First-principles data

[DFT-HSE06] TaPd3 (No. 59), (100) slab, 4.5 Å film (remark: doubtful: it includes the strain energy of another functional's geometry): specific surface energy = 1.82 J m-2